Computed values

Ni2In3, (0001) thin film, ~11 Å thick, outermost In replaced by Si; DFT (PBEsol); average nearest-neighbour interatomic distance 2.476 Å; thickness between the outermost atoms 8.181 Å; nearest-neighbour distance from a substitution site to the rest of the slab 2.277 Å
rhombohedral Sb2Te3 [R-3m], 2D sheet, 2 layers thick; r²SCAN+D3(BJ); average nearest-neighbour interatomic distance 3.027 Å; thickness between the outermost atoms 17.71 Å; average spacing between neighboring layers 10.36 Å
ScHf2C3 [P-3m1], (10-10) surface plane, 11.3 Å slab; DFT (PBEsol); average nearest-neighbour interatomic distance 2.198 Å; distance between the top and bottom atomic planes of the slab 10.00 Å; shortest nearest-neighbor distance 2.104 Å
HfPdBi [I4mm], (110) surface plane, 11.9 Å slab; DFT (PBE); average nearest-neighbour interatomic distance 2.822 Å; distance between the top and bottom atomic planes of the slab 9.890 Å; shortest nearest-neighbor distance 2.609 Å
As2STe2 [Cm], (010) surface, 5.9 Å film; DFT (PBEsol); average nearest-neighbour interatomic distance 2.458 Å; distance between the top and bottom atomic planes of the slab 4.149 Å; shortest nearest-neighbor distance 2.242 Å
TiTaC2 [R-3m], (11-20) surface, 7.7 Å film; DFT (PBEsol); average nearest-neighbour interatomic distance 2.110 Å; distance between the top and bottom atomic planes of the slab 6.164 Å; shortest nearest-neighbor distance 2.035 Å
Ru3Ga [I4/mmm], (100) surface plane, 5.6 Å slab; DFT (r2SCAN); average nearest-neighbour interatomic distance 2.591 Å; distance between the top and bottom atomic planes of the slab 3.779 Å; shortest nearest-neighbor distance 2.519 Å
PtNiSi2, (010) thin film, thickness: approx. 11 Å, indexing: ordered cell, substitution: Ge for outermost Si; DFT (PBEsol); average nearest-neighbour interatomic distance 2.357 Å; thickness between the outermost atoms 9.986 Å; nearest-neighbour distance from a substitution site to the rest of the slab 2.393 Å
beta-GaS [P63/mmc], sheet, 1 layer; PBE+D3(BJ); average nearest-neighbour interatomic distance 2.344 Å; thickness between the outermost atoms 4.635 Å; a 3.591 Å
TaP2 [C2/m], (100) surface plane, 3.9 Å slab; DFT (PBEsol); average nearest-neighbour interatomic distance 2.310 Å; distance between the top and bottom atomic planes of the slab 2.047 Å; shortest nearest-neighbor distance 2.058 Å
TlI [Fm-3m], (110) surface plane, 12.6 Å slab; DFT (PBE); average nearest-neighbour interatomic distance 3.451 Å; distance between the top and bottom atomic planes of the slab 9.932 Å; shortest nearest-neighbor distance 3.403 Å
ordered Nb0.5Ta0.5Mo [Fm-3m], (110) surface plane, 6.8 Å slab; DFT (PBEsol); average nearest-neighbour interatomic distance 2.728 Å; distance between the top and bottom atomic planes of the slab 4.427 Å; shortest nearest-neighbor distance 2.726 Å
CsLaNF [R3m], (11-20) surface plane, 7.7 Å slab; DFT (PBE); average nearest-neighbour interatomic distance 2.462 Å; distance between the top and bottom atomic planes of the slab 7.231 Å; shortest nearest-neighbor distance 2.184 Å
FeB-type TiSi, (001) surface plane, 7.5 Å slab; DFT (PBE); average nearest-neighbour interatomic distance 2.461 Å; distance between the top and bottom atomic planes of the slab 6.627 Å; shortest nearest-neighbor distance 2.371 Å
Ti2CN [R-3m], (10-10) surface plane, 5.2 Å slab; DFT (PBEsol); average nearest-neighbour interatomic distance 1.944 Å; distance between the top and bottom atomic planes of the slab 4.178 Å; shortest nearest-neighbor distance 1.915 Å
ZrPtSi2 [Pmc21], (010) surface plane, 13.9 Å slab; DFT (PBEsol); average nearest-neighbour interatomic distance 2.532 Å; distance between the top and bottom atomic planes of the slab 12.82 Å; shortest nearest-neighbor distance 2.444 Å